First-principles data

Task: estimate the transition-state theory with Eckart tunneling on CCSD(T)//ωB97X-D3(BJ) result for the insertion reaction Si(CH3)4 + SiCl2 → CH3Si(CH3)2SiCl2CH3 in the gas phase (remark: the same calculation in ωB97M-V missed its lab check on rates; may be far slower at low pressure).
Answer: log10(k_∞/cm³ molecule⁻¹ s⁻¹) at 100 °C -30.9, log10(k_∞/cm³ molecule⁻¹ s⁻¹) at 200 °C -27.6, log10(k_∞/cm³ molecule⁻¹ s⁻¹) at 300 °C -25.3 and log10(k_∞/cm³ molecule⁻¹ s⁻¹) at 400 °C -23.7

Q: What does transition-state theory with Eckart tunneling on PBE0-D3(BJ)//ωB97X-D3(BJ) give for the protolytic elimination of CH4 from AlH(CH3)Cl + HCl to form AlHCl2 in the gas phase (remark: the same calculation in ωB97M-V missed its lab check on rates)?
A: The log10(k_∞/cm³ molecule⁻¹ s⁻¹) at 100 °C is -13.0, the log10(k_∞/cm³ molecule⁻¹ s⁻¹) at 200 °C is -13.0, the log10(k_∞/cm³ molecule⁻¹ s⁻¹) at 300 °C is -13.0 and the log10(k_∞/cm³ molecule⁻¹ s⁻¹) at 400 °C is -13.0.

Task: estimate the transition-state theory with Eckart tunneling on r2SCAN-D4//ωB97X-D3(BJ) result for the gas-phase reaction of Rh(C2H4)(acac) with H2S to give RhH(C2H4)(acac)(SH) (acac: acetylacetonate) (remark: the same calculation in ωB97M-V missed its lab check on rates; in ωB97M-V at 300 °C it's limited by collisions, so only an upper bound; overstated, as the saddle lies below the reactants; may be far slower at low pressure).
Answer: log10(k_∞/cm³ molecule⁻¹ s⁻¹) at 100 °C -9.4, log10(k_∞/cm³ molecule⁻¹ s⁻¹) at 200 °C -9.3, log10(k_∞/cm³ molecule⁻¹ s⁻¹) at 300 °C -9.3 and log10(k_∞/cm³ molecule⁻¹ s⁻¹) at 400 °C -9.3

Task: estimate the transition-state theory with Eckart tunneling on ωB97M-V//ωB97X-D3(BJ) result for the gas-phase protolysis MoO2Cl2 + PH3 → MoO2(PH2)Cl + HCl (remark: this method missed its lab check on rates).
Answer: log10(k_∞/cm³ molecule⁻¹ s⁻¹) at 100 °C -30.8, log10(k_∞/cm³ molecule⁻¹ s⁻¹) at 200 °C -27.0, log10(k_∞/cm³ molecule⁻¹ s⁻¹) at 300 °C -24.5 and log10(k_∞/cm³ molecule⁻¹ s⁻¹) at 400 °C -22.8

Q: What does transition-state theory with Eckart tunneling on PW6B95-D3(BJ)//ωB97X-D3(BJ) give for the gas-phase addition Mo((CH3)3CN)2(N(CH3)2)2 + N2H4 → Mo((CH3)3CNH)((CH3)3CN)(N(CH3)2)2(NH2NH) (remark: not checked against measurements; may be far slower at low pressure)?
A: The log10(k_∞/cm³ molecule⁻¹ s⁻¹) at 100 °C is -29.8, the log10(k_∞/cm³ molecule⁻¹ s⁻¹) at 200 °C is -27.0, the log10(k_∞/cm³ molecule⁻¹ s⁻¹) at 300 °C is -25.0 and the log10(k_∞/cm³ molecule⁻¹ s⁻¹) at 400 °C is -23.5.

Task: estimate the transition-state theory with Eckart tunneling on CCSD(T)//ωB97X-D3(BJ) result for the gas-phase insertion SiCl(CH3)3 + SiF2 → CH3Si(CH3)2SiClF2 (remark: the same calculation in ωB97M-V missed its lab check on rates; may be far slower at low pressure).
Answer: log10(k_∞/cm³ molecule⁻¹ s⁻¹) at 100 °C -25.7, log10(k_∞/cm³ molecule⁻¹ s⁻¹) at 200 °C -23.4, log10(k_∞/cm³ molecule⁻¹ s⁻¹) at 300 °C -21.9 and log10(k_∞/cm³ molecule⁻¹ s⁻¹) at 400 °C -20.8

Q: What does transition-state theory with Eckart tunneling on PW6B95-D3(BJ)//ωB97X-D3(BJ) give for the gas-phase abstraction MoCl4 + GeH3 → MoCl3 + GeH3Cl (remark: not checked against measurements; overstated, as the saddle lies below the reactants)?
A: The log10(k_∞/cm³ molecule⁻¹ s⁻¹) at 100 °C is -10.4, the log10(k_∞/cm³ molecule⁻¹ s⁻¹) at 200 °C is -11.1, the log10(k_∞/cm³ molecule⁻¹ s⁻¹) at 300 °C is -11.5 and the log10(k_∞/cm³ molecule⁻¹ s⁻¹) at 400 °C is -11.8.

Q: What does transition-state theory with Eckart tunneling on r2SCAN-D4//ωB97X-D3(BJ) give for the gas-phase reaction Si(CH3)3(N(CH3)2) + HBr → SiBr(CH3)2(N(CH3)2) + CH4 (remark: the same calculation in ωB97M-V missed its lab check on rates)?
A: The log10(k_∞/cm³ molecule⁻¹ s⁻¹) at 100 °C is -27.6, the log10(k_∞/cm³ molecule⁻¹ s⁻¹) at 200 °C is -24.8, the log10(k_∞/cm³ molecule⁻¹ s⁻¹) at 300 °C is -22.9 and the log10(k_∞/cm³ molecule⁻¹ s⁻¹) at 400 °C is -21.5.

Task: estimate the transition-state theory with Eckart tunneling on PBE0-D3(BJ)//ωB97X-D3(BJ) result for the gas-phase abstraction AlCl3 + GeH3 → AlCl2 + GeH3Cl.
Answer: log10(k_∞/cm³ molecule⁻¹ s⁻¹) at 100 °C -20.1, log10(k_∞/cm³ molecule⁻¹ s⁻¹) at 200 °C -18.5, log10(k_∞/cm³ molecule⁻¹ s⁻¹) at 300 °C -17.4 and log10(k_∞/cm³ molecule⁻¹ s⁻¹) at 400 °C -16.6

Task: estimate the transition-state theory with Eckart tunneling on PBE0-D3(BJ)//ωB97X-D3(BJ) result for the gas-phase abstraction Sc(Me-amd)3 + H → Sc(CH3NC(CH3)NCH2)(Me-amd)2 + H2 (Me-amd: N,N'-dimethylacetamidinate) (remark: not checked against measurements).
Answer: log10(k_∞/cm³ molecule⁻¹ s⁻¹) at 100 °C -9.9, log10(k_∞/cm³ molecule⁻¹ s⁻¹) at 200 °C -10.0, log10(k_∞/cm³ molecule⁻¹ s⁻¹) at 300 °C -10.0 and log10(k_∞/cm³ molecule⁻¹ s⁻¹) at 400 °C -10.0

Task: estimate the transition-state theory with Eckart tunneling on PBE0-D3(BJ)//ωB97X-D3(BJ) result for the gas-phase ligand-exchange reaction NbF5 + GeH4 → NbHF4 + GeH3F (remark: not checked against measurements).
Answer: log10(k_∞/cm³ molecule⁻¹ s⁻¹) at 100 °C -27.5, log10(k_∞/cm³ molecule⁻¹ s⁻¹) at 200 °C -24.4, log10(k_∞/cm³ molecule⁻¹ s⁻¹) at 300 °C -22.3 and log10(k_∞/cm³ molecule⁻¹ s⁻¹) at 400 °C -20.8

Q: What does transition-state theory with Eckart tunneling on ωB97M-V//ωB97X-D3(BJ) give for the gas-phase ligand exchange SiH3N(CH3)2 + TiCl4 → SiH2ClN(CH3)2 + TiHCl3 (remark: not checked against measurements)?
A: The log10(k_∞/cm³ molecule⁻¹ s⁻¹) at 100 °C is -23.2, the log10(k_∞/cm³ molecule⁻¹ s⁻¹) at 200 °C is -21.7, the log10(k_∞/cm³ molecule⁻¹ s⁻¹) at 300 °C is -20.7 and the log10(k_∞/cm³ molecule⁻¹ s⁻¹) at 400 °C is -19.9.

Task: estimate the transition-state theory with Eckart tunneling on ωB97M-V//ωB97X-D3(BJ) result for the gas-phase protolysis SiBr4 + CH3CH2OH → SiBr3OCH2CH3 + HBr (remark: this method missed its lab check on rates; part of the path wasn't followed, so the barrier may be higher).
Answer: log10(k_∞/cm³ molecule⁻¹ s⁻¹) at 100 °C -22.2, log10(k_∞/cm³ molecule⁻¹ s⁻¹) at 200 °C -20.7, log10(k_∞/cm³ molecule⁻¹ s⁻¹) at 300 °C -19.6 and log10(k_∞/cm³ molecule⁻¹ s⁻¹) at 400 °C -18.9

Task: estimate the transition-state theory with Eckart tunneling on r2SCAN-D4//ωB97X-D3(BJ) result for the oxidative addition Ru(CH2CHCH2)2(g) + NH3(g) → RuH(CH2CHCH2)2(NH2)(g) (remark: the same calculation in ωB97M-V missed its lab check on rates; may be far slower at low pressure).
Answer: log10(k_∞/cm³ molecule⁻¹ s⁻¹) at 100 °C -13.6, log10(k_∞/cm³ molecule⁻¹ s⁻¹) at 200 °C -13.7, log10(k_∞/cm³ molecule⁻¹ s⁻¹) at 300 °C -13.7 and log10(k_∞/cm³ molecule⁻¹ s⁻¹) at 400 °C -13.6

Q: What does transition-state theory with Eckart tunneling on r2SCAN-D4//ωB97X-D3(BJ) give for the protolytic elimination of HCl from WO2(CH3O)Cl + CH3OH to form WO2(CH3O)2 in the gas phase (remark: the same calculation in ωB97M-V missed its lab check on rates)?
A: The log10(k_∞/cm³ molecule⁻¹ s⁻¹) at 100 °C is -16.4, the log10(k_∞/cm³ molecule⁻¹ s⁻¹) at 200 °C is -16.1, the log10(k_∞/cm³ molecule⁻¹ s⁻¹) at 300 °C is -15.8 and the log10(k_∞/cm³ molecule⁻¹ s⁻¹) at 400 °C is -15.6.

Q: What does transition-state theory with Eckart tunneling on PBE0-D3(BJ)//ωB97X-D3(BJ) give for the addition channel of the gas-phase RuOF4 + H2S reaction leading to Ru(OH)(SH)F4 (remark: not checked against measurements; spin-contaminated; needs a change of spin, so may be far slower; another path, which needs no crossing of spins, may set the rate; a far lower saddle may exist; may be far slower at low pressure)?
A: The log10 of the HPL rate coefficient (cm³ molecule⁻¹ s⁻¹) on the triplet PES at 100 °C is -21.0, the log10 of the HPL rate coefficient (cm³ molecule⁻¹ s⁻¹) on the triplet PES at 200 °C is -19.3, the log10 of the HPL rate coefficient (cm³ molecule⁻¹ s⁻¹) on the triplet PES at 300 °C is -18.1 and the log10 of the HPL rate coefficient (cm³ molecule⁻¹ s⁻¹) on the triplet PES at 400 °C is -17.2.

Q: What does transition-state theory with Eckart tunneling on PW6B95-D3(BJ)//ωB97X-D3(BJ) give for the gas-phase addition Nb((CH3)3CN)(N(CH3)2)3 + BH3 → NbH(BH2NC(CH3)3)(N(CH3)2)3 (remark: not checked against measurements; in ωB97M-V at 300 °C it's limited by collisions, so only an upper bound; part of the path wasn't followed, so the barrier may be higher; a lower saddle may exist; overstated, as the saddle lies below the reactants; may be far slower at low pressure; the pair may be trapped as a complex)?
A: The log10(k_∞/cm³ molecule⁻¹ s⁻¹) at 100 °C is -9.2, the log10(k_∞/cm³ molecule⁻¹ s⁻¹) at 200 °C is -9.2, the log10(k_∞/cm³ molecule⁻¹ s⁻¹) at 300 °C is -9.1 and the log10(k_∞/cm³ molecule⁻¹ s⁻¹) at 400 °C is -9.1.

Q: What does transition-state theory with Eckart tunneling on r2SCAN-D4//ωB97X-D3(BJ) give for the protolysis reaction RuF5(g) + (CH3)2NNH2(g) → Ru(CH3N(CH3)NH)F4(g) + HF(g) (remark: the same calculation in ωB97M-V missed its lab check on rates; in ωB97M-V at 300 °C it's limited by collisions, so only an upper bound; needs a change of spin, so may be far slower; overstated, as the saddle lies below the reactants)?
A: The decadic logarithm of the limiting high-pressure rate constant k_∞ in cm³ molecule⁻¹ s⁻¹ at 100 °C on the quartet potential energy surface is -9.5, the decadic logarithm of the limiting high-pressure rate constant k_∞ in cm³ molecule⁻¹ s⁻¹ at 200 °C on the quartet potential energy surface is -9.4, the decadic logarithm of the limiting high-pressure rate constant k_∞ in cm³ molecule⁻¹ s⁻¹ at 300 °C on the quartet potential energy surface is -9.4 and the decadic logarithm of the limiting high-pressure rate constant k_∞ in cm³ molecule⁻¹ s⁻¹ at 400 °C on the quartet potential energy surface is -9.4.

Q: What does transition-state theory with Eckart tunneling on PBE0-D3(BJ)//ωB97X-D3(BJ) give for the gas-phase addition WO2Cl2 + SiH3N(CH3)2 → WO(N(CH3)2)(SiH3O)Cl2 (remark: not checked against measurements; overstated, as the saddle lies below the reactants; may be far slower at low pressure)?
A: The log10(k_∞/cm³ molecule⁻¹ s⁻¹) at 100 °C is -14.8, the log10(k_∞/cm³ molecule⁻¹ s⁻¹) at 200 °C is -15.2, the log10(k_∞/cm³ molecule⁻¹ s⁻¹) at 300 °C is -15.4 and the log10(k_∞/cm³ molecule⁻¹ s⁻¹) at 400 °C is -15.5.

Q: What does transition-state theory with Eckart tunneling on PW6B95-D3(BJ)//ωB97X-D3(BJ) give for gas-phase [Co(tmeda)Cl2] + OH ⟶ [Co(CH3N(CH3)CH2CHN(CH3)CH3)Cl2] + H2O (tmeda: tetramethylethylenediamine) (remark: not checked against measurements; spin-contaminated; part of the path wasn't followed, so the barrier may be higher; a far lower saddle may exist)?
A: The log10(k_∞/cm³ molecule⁻¹ s⁻¹) at 100 °C is -12.7, the log10(k_∞/cm³ molecule⁻¹ s⁻¹) at 200 °C is -12.7, the log10(k_∞/cm³ molecule⁻¹ s⁻¹) at 300 °C is -12.7 and the log10(k_∞/cm³ molecule⁻¹ s⁻¹) at 400 °C is -12.6.

Task: estimate the transition-state theory with Eckart tunneling on PBE0-D3(BJ)//ωB97X-D3(BJ) result for the gas-phase protolysis BBr3 + (CH3)2NNH2 → BBr2NHN(CH3)2 + HBr (remark: the same calculation in ωB97M-V missed its lab check on rates; overstated, as the saddle lies below the reactants).
Answer: log10(k_∞/cm³ molecule⁻¹ s⁻¹) at 100 °C -12.9, log10(k_∞/cm³ molecule⁻¹ s⁻¹) at 200 °C -13.4, log10(k_∞/cm³ molecule⁻¹ s⁻¹) at 300 °C -13.8 and log10(k_∞/cm³ molecule⁻¹ s⁻¹) at 400 °C -14.0

Q: What does transition-state theory with Eckart tunneling on PW6B95-D3(BJ)//ωB97X-D3(BJ) give for the gas-phase protolysis SiF3CH3 + HF → SiF4 + CH4 (remark: the same calculation in ωB97M-V missed its lab check on rates)?
A: The log10(k_∞/cm³ molecule⁻¹ s⁻¹) at 100 °C is -33.6, the log10(k_∞/cm³ molecule⁻¹ s⁻¹) at 200 °C is -29.4, the log10(k_∞/cm³ molecule⁻¹ s⁻¹) at 300 °C is -26.6 and the log10(k_∞/cm³ molecule⁻¹ s⁻¹) at 400 °C is -24.6.

Task: estimate the transition-state theory with Eckart tunneling on CCSD(T)//ωB97X-D3(BJ) (ωB97X-V for some structures) result for the gas-phase ligand-exchange reaction WHCl4 + SiH4 → WH2Cl3 + SiH3Cl (remark: not checked against measurements; strong spin-orbit coupling is left out; its basis overbinds saddles with such heavy atoms, so the barrier is probably too low).
Answer: log10(k_∞/cm³ molecule⁻¹ s⁻¹) at 100 °C -20.1, log10(k_∞/cm³ molecule⁻¹ s⁻¹) at 200 °C -18.7, log10(k_∞/cm³ molecule⁻¹ s⁻¹) at 300 °C -17.8 and log10(k_∞/cm³ molecule⁻¹ s⁻¹) at 400 °C -17.1

Q: What does transition-state theory with Eckart tunneling on r2SCAN-D4//ωB97X-D3(BJ) give for the gas-phase ligand-exchange reaction InH2(CH3) + SiH4 → InH3 + SiH3CH3 (remark: not checked against measurements)?
A: The log10(k_∞/cm³ molecule⁻¹ s⁻¹) at 100 °C is -29.8, the log10(k_∞/cm³ molecule⁻¹ s⁻¹) at 200 °C is -26.3, the log10(k_∞/cm³ molecule⁻¹ s⁻¹) at 300 °C is -24.0 and the log10(k_∞/cm³ molecule⁻¹ s⁻¹) at 400 °C is -22.3.